Calculated properties

HSE06 predicts that Ba12Sr4Ca7BeMo8O48 [Cm] has a theoretical energy band gap of 3.6 eV.

r2SCAN gives FeMn4BaGe2Sb [P4/mmm] a theoretical energy band gap of 0.0 eV.

HSE06 gives HfRbAsSe [Pmmn] a theoretical energy band gap of 0.0 eV.

r2SCAN gives Tl2Si4O9 [P63/m] a theoretical energy band gap of 3.7 eV.